HfCu2Si2 (space group I4/mmm, no. 139) was studied in a search for other structures (r2SCAN, from learned potentials' guesses), where its height above the crystal of the lowest other structure that a search finds equals 53 meV per atom.

Within a search for other structures (r2SCAN, from learned potentials' guesses), NiCuAl3 (space group P3m1, no. 156) is found to have a height above the crystal of the lowest other structure that a search finds of -2 meV per atom.

Si2TeO7 (space group Pa-3, no. 205) was studied in a search for other structures (r2SCAN, from learned potentials' guesses), where its height above the crystal of the lowest other structure that a search finds equals -34 meV per atom.

Within a search for other structures (r2SCAN, from learned potentials' guesses), CaYO2 (space group P4/nmm, no. 129) is found to have a height above the crystal of the lowest other structure that a search finds of 20 meV per atom.